Calculated properties

Ga2SeS [P63mc]; HSE06+D3; net magnetization: 0.00 μ_B/atom
rhombohedral B21O24N5 [No. 155]; HSE06; average volume per atom: 18.3 Å³ per atom
hexagonal TaTiN2 [No. 194]; r2SCAN+rVV10; hyperbolic bandwidth: 0.00 eV; chroma √(a*² + b*²): 8; lightness L*: 79; CIELAB a*: -5; b* value: 6; smallest principal value of ħω_p: 3.97 eV
monoclinic Sc4SeS4 [No. 12]; r2SCAN; bulk modulus: 73 GPa
(100) monoclinic FeMnSi2 surface [No. 4]; r2SCAN; work function: 4.51 eV
(201) tetragonal SnFe2Ta2Te surface [No. 115], NM calculation; r2SCAN+rVV10 (remark: may be polar); surface energy γ: 2.51 J m-2
tetragonal TiCdK2Se4 [No. 121]; r2SCANh, of the electrons alone, at long wavelengths; double refraction: 0.326; real part of the refractive index: 2.253
(21-30) hexagonal Pd5Ca surface [No. 191]; r2SCAN; surface energy γ: 1.43 J m-2